Simulation summary

Formula & Symmetry & Case & Functional & Result \\
\hline
gaseous CuH(dmap)⁻ & - & singlet, anion of: (1-dimethylamino-2-propoxo)hydridocopper & ωB97X-D3(BJ) & zero-point energy 4.793 eV \\
monoclinic HfO2 & P2_1/c, monoclinic & substitutional molybdenum on the hafnium site (Mo_Hf), charge +1, spin 1/2, about C1 symmetry, nucleus: O with 1 Mo at 1.93 Å and 2 Hf at 2.13 to 2.21 Å, 1.93 Å from the atom with the most spin & PBEsol on HSE06 geometries & isotropic ¹⁷O hyperfine coupling a 1.15 MHz; axial ¹⁷O hyperfine coupling b (A∥ = a + 2b) -6.60 MHz; quadrupole coupling eQVzz/h of ¹⁷O -2.66 MHz; net spin on the atom (in its Voronoi cell) 0.038 electrons \\